DFT results

compound, method, remark, result
Pbcn W2C(010) on Fm-3m Li3Sb(111), r2SCAN+rVV10, this method failed a lab check: work of separation, work of separation 2.13 J/m²
aluminum(100)/calcium hydride chloride (001), r2SCAN+rVV10 with HSE06 band edges, this method failed a lab check: a barrier's change between two metals on one substrate, electron barrier 1.99 eV; hole barrier 2.93 eV